First-principles data

With r2SCAN+U, we obtain for orthorhombic SrVF4 (space group Cmc2_1) a largest atomic moment of 2.24 μB, a magnetisation of 0.00 T and a lead of parallel spins over the best other order of -9 meV per magnetic atom.